Simulation summary

- C6O10N10F2 (P21/c), (100) surface: r2SCAN+rVV10 surface energy 0.1 J/m2
- Nd-Ni-Al compound Nd2Ni2Al (Immm), (011) face, no spin: r2SCAN surface energy 1.1 J/m2
- Sc2AlB6 (P6/mmm): r2SCAN V/N 9 Å³/atom
- Hf-Au-Al compound Hf2AuAl3 (R-3m), (11-23) face: r2SCAN surface energy 1.9 J/m2
- HfIn (P4/mmm), (101) surface: r2SCAN r2SCAN molecular adsorption energy of H2O -0.82 eV
- BaMgTe2O7 (Ama2): HSE06+D3 formation energy per atom -1.9 eV per atom
- cesium tantalum tungsten oxide CsTaWO6 (Imma): r2SCAN+rVV10 calculated minimum direct band gap 3.37 eV
- cesium aluminum oxide CsAlO2 (Fd-3m): G₀W₀@r2SCAN, before the exciton calculated fundamental gap from G0W0 without electron–hole interaction 7.41 eV